## c-indium oxide, interstitial N, charge +2, spin 1/2, about C1 symmetry, nucleus: In with 5 O at 2.08 to 2.20 Å, 3.49 Å from the atom with the most spin
DD-PBE0 on HSE06 geometries results
remark: the isotropic part lacks core polarization
isotropic ¹¹⁵In hyperfine coupling a: 9.28 MHz
axial ¹¹⁵In hyperfine coupling b (A∥ = a + 2b): 1.63 MHz